Calculated properties

Ir4 Rh1 Y5 (space group No. 123) by r²SCAN → enthalpy of formation -0.87 eV per atom